Task: estimate the r2SCAN+rVV10 result for Cs$_{4}$Mg$_{2}$SbAsI$_{2}$ (P1, no. 1) (remark: doubtful: it includes the strain energy of another functional's geometry).
Answer: energy of mixing from Cs2MgAsI and Cs2MgSbI in the Ima2 structure -1.054 meV/atom